With LDA, we obtain for LiCa$_2$Zn [Fm$\bar{3}$m, #225] a total magnetic moment per atom of 0.00 μB/atom.